Sn$_2$Cu$_2$Ba$_3$Se$_8$ [Fdd2, orthorhombic]; HSE06; theoretical band gap 2.15 eV
Zr7TaN8 [P-6m2]; r²SCAN; enthalpy of formation -1.83 eV/atom